{"compound": "SrTeSe2", "space_group": "Cmc2_1", "method": "r²SCAN+rVV10", "theoretical minimum vertical gap between the valence and conduction bands [eV]": 0.66, "theoretical energy gap including spin-orbit interaction [eV]": 0.46}
{"compound": "nickel scandium aluminum oxide (NiScAlO4)", "space_group": "Imma", "method": "r²SCAN+U", "largest sphere-integrated spin magnetic moment [Bohr magnetons]": 1.69, "relative energy of the lowest-lying non-altermagnetic spin structure (lowest altermagnet taken as zero) [meV per magnetic atom]": -10}
{"compound": "Ag2AlGeS4", "space_group": "I-4", "method": "DFT (r2SCAN)", "elastic stiffness constant C11 [GPa]": 74.6, "elastic stiffness constant C12 [GPa]": 58.8, "elastic stiffness constant C13 [GPa]": 55.1, "elastic stiffness constant C33 [GPa]": 69.5, "elastic stiffness constant C44 [GPa]": -0.2, "elastic stiffness constant C66 [GPa]": 13.7}
{"compound": "alpha-Hg3S2Cl2", "space_group": "I213", "method": "r²SCAN+rVV10", "V_zz(S) [×10²¹ V/m²]": -4.89, "(V_xx − V_yy)/V_zz at the S site": 0.00, "size of the S NMR quadrupolar coupling C_Q [MHz]": 8.20, "highest nuclear quadrupole resonance frequency of sulfur [MHz]": 4.10, "V_zz(Cl) [×10²¹ V/m²]": -4.75, "(V_xx − V_yy)/V_zz at the Cl site": 0.00}
{"compound": "Na2Ni(NH3)2(NH2)4", "space_group": "I4/m", "method": "r²SCAN+rVV10", "V_zz(Na) [×10²¹ V/m²]": -0.61, "(V_xx − V_yy)/V_zz at the Na site": 0.56, "size of the Na NMR quadrupolar coupling C_Q [MHz]": 1.54, "highest nuclear quadrupole resonance frequency of sodium [MHz]": 0.811, "V_zz(Ni) [×10²¹ V/m²]": -11.4, "(V_xx − V_yy)/V_zz at the Ni site": 0.00}
{"compound": "Ca4Ag3Au2 intermetallic", "space_group": "P-3m1", "method": "DFT (r2SCAN)", "average Ca Bader charge [e]": 1.36, "average Ag Bader charge [e]": -0.80, "average Au Bader charge [e]": -1.53}
{"compound": "LiCeZnAs2", "space_group": "P3m1", "method": "r²SCAN shifted to the HSE06 gap", "ordinary index n_o at 589 nm (E ⊥ c)": 3.79, "c-axis refractive index at 589 nm": 3.83}
{"compound": "Mg6NiIn2", "space_group": "P-62m", "method": "DFT (r2SCAN)", "elastic stiffness constant C11 [GPa]": 92.8, "elastic stiffness constant C12 [GPa]": 30.3, "elastic stiffness constant C13 [GPa]": 35.8, "elastic stiffness constant C33 [GPa]": 61.0, "elastic stiffness constant C44 [GPa]": 23.6}